Computed values

- Sn2Cs3Br7 (I4/mmm, #139): r2SCAN+rVV10 distance to the convex hull 9 meV atom⁻¹, cohesion energy 3.10 eV/atom, theoretical density 4.08 g/cc, formation energy per atom including spin-orbit coupling -1.458 eV/atom
- C11H11NO5Zn (P-1, #2): r2SCAN+rVV10 E_form -0.45 eV/atom
- NdPmAl2O6 (Imm2): DFT (r2SCAN) conduction-band effective mass along a 0.45 m_0, me* along b 0.64 m_0, electron effective mass along c 0.72 m_0
- Y2HfInN (P4/mmm): DFT (r2SCAN) unscreened Drude plasma energy 3.36 eV, smallest principal value of unscreened ħω_p 3.19 eV, lowest plasmon frequency 8.86 eV, αs (opaque sample) 50 %, visible light transmittance of a 10 nm film 21 %, hyperbolic bandwidth 0.00 eV
- B2 InYb: DFT (r2SCAN) shear modulus 24.3 GPa, Young's modulus (Y) 62.1 GPa, Poisson's ratio ν 0.28, theoretical density 8.91 g/cc, inverse volume compressibility 47.2 GPa, A^U 4.2
- Ti2Mn2CoS8 (C2/m, #12): r2SCAN + SOC spin magnetization 0.46 T
- Ca2Rh2GaSn3 (Cm): DFT (r2SCAN) electronic density of states at the Fermi level N(EF) 0.39 per eV per atom
- MnKAs2O7 (P-1, #2): r2SCAN+U 3p orbital population per K atom (occupied states) 6.0, occupied K 3p band center relative to the valence band maximum -11.88 eV, 3d orbital population per Mn atom (occupied states) 4.8, occupied Mn 3d band center relative to the valence band maximum -3.42 eV, 4s orbital population per As atom (occupied states) 0.5, occupied As 4s band center relative to the valence band maximum -9.37 eV
- SnZn5Pr2 (Cmcm, #63): DFT (r2SCAN) electronic density of states at the Fermi level N(EF) 0.41 per eV per atom
- Zn4Pt2Ni (R-3m, #166): DFT (r2SCAN) partial DOS of Ni 3d states at EF per eV and Ni atom 0.66, partial DOS of Pt 5d states at EF per eV and Pt atom 0.18, partial DOS of Zn 3d states at EF per eV and Zn atom 0.011
- MoW2Se4S2 (P3m1, #156): r2SCAN+rVV10 principal component of the electric field gradient at the molybdenum site -8.56 ×10²¹ V/m², asymmetry parameter of the electric field gradient at Mo 0.00, absolute value of the nuclear quadrupole coupling constant of molybdenum 4.56 MHz, highest ν_NQR(Mo) 1.37 MHz
- TlPTeO5 (P-1, #2): hybrid DFT (HSE06) calculated bandgap energy 4.65 eV
- MoWCu2Sr4O12 (P4/m, #83): r2SCAN shifted to the HSE06 gap zero-frequency electronic refractive index 2.18, optical permittivity ε_opt 4.74, RI at 589 nm 2.26, zero-frequency electronic birefringence Δn(0) 0.186, birefringence Δn at 589 nm 0.239, reciprocal dispersive power 19
- In2MgSe2S2 (R-3m, #166): r2SCAN+rVV10 occupied S 3p band center relative to the valence band maximum -1.67 eV
- CuN2H6Cl2 (Cmcm, #63): r2SCAN+rVV10 bulk modulus divided by modulus of rigidity 2.05, compressional wave velocity 4.14 km s⁻¹, transverse elastic wave velocity vt 2.25 km s⁻¹, Debye-averaged speed of sound 2.51 km s⁻¹, θ_Debye 341 K, amorphous limit of the lattice thermal conductivity 1.0 W/m·K
- La4COS2 (P2/m, #10): DFT (r2SCAN) 5d orbital population per La atom (occupied states) 1.7, EF-referenced center of mass of the occupied La 5d partial DOS -2.77 eV, 4f orbital population per La atom (occupied states) 0.2, EF-referenced center of mass of the occupied La 4f partial DOS -2.47 eV, 2p orbital population per C atom (occupied states) 3.1, EF-referenced center of mass of the occupied C 2p partial DOS -1.54 eV
- Zn2Rh7Y3 (R-3m, #166): DFT (r2SCAN) electronic density of states at the Fermi level N(EF) 0.62 per eV per atom
- Pd2Sc3 (P4/mbm, #127): DFT (r2SCAN) imaginary part of the dielectric constant due to interband transitions at 0.5 eV 110, imaginary part of the dielectric constant due to interband transitions at 0.75 eV 59, imaginary part of the dielectric constant due to interband transitions at 1 eV 36, imaginary part of the dielectric constant due to interband transitions at 1.25 eV 33, imaginary part of the dielectric constant due to interband transitions at 1.5 eV 22, imaginary part of the dielectric constant due to interband transitions at 2 eV 12
- Ti2CaO5 (C2, #5): r2SCAN + SOC spin splitting of the valence band 0.00 meV, spin-orbit-induced spin splitting in the conduction band 0.00 meV
- Zn5TaTi6 (Immm, #71): DFT (r2SCAN) average volume per atom 15.7 Å³/atom
- TlNiNpSe3 (P21/m): r2SCAN+rVV10 electronic density of states at the Fermi level N(EF) 0.30 per eV per atom
- Ti4Rh2N (Fd-3m): DFT (r2SCAN) shortest Ti–N bond length 2.14 Å, shortest Ti–Rh bond length 2.54 Å
- CeHBr (R-3m): r2SCAN+rVV10 plasma frequency ωp 0.51 eV, rms electron group velocity at EF 0.97 ×10⁵ m/s, ρ0λ product 294 ×10⁻¹⁶ Ω m², minimum unscreened plasma frequency 0.06 eV, highest plasma frequency ωp in any direction 0.62 eV, resistivity–mean free path product along the best axis 200 ×10⁻¹⁶ Ω m²
- ZnCaCsF6 (C2/m, #12): DFT (r2SCAN) on-site magnetic moment m_Zn 0.28 μ_B